Calculated properties

[r²SCAN on r²SCAN+rVV10 geometries] non-crystalline SiO2, reaction Si-O + NH3 → Si-NH2 + H-O of one molecule with one Si-O bond, search over bonds of this kind, lowest result (remark: barely checked against measurements; a learned potential made the glass; probably about 0.2 eV too low, to judge by coupled cluster on molecules): transition-state energy (relative to the free gas and the empty glass) = 0.48 eV
[rev-vdW-DF2//r²SCAN+rVV10] clean Ru(0001), reaction HfCp(NMe2)3 → Hf(C5H5)(NMe2)2* + NMe2* (HfCp(NMe2)3 = (cyclopentadienyl)tris(dimethylamido)hafnium) at a full inhibitor layer of 1,2,4-triazole (bound by triazole → C2H3N3*; 3.8 per nm²), 1.57 nm² surface unit cell (remark: not checked against measurements; a structure isn't fully relaxed; from a constrained structure, not a true saddle; the inhibitors move aside, over an unknown barrier): transition-state energy (relative to the separated reactants) = 2.15 eV, activation barrier (from the adsorbed state) = 2.91 eV, shift of the transition-state energy by the inhibitor (inhibited less uninhibited surface, each at its best site) = 3.92 eV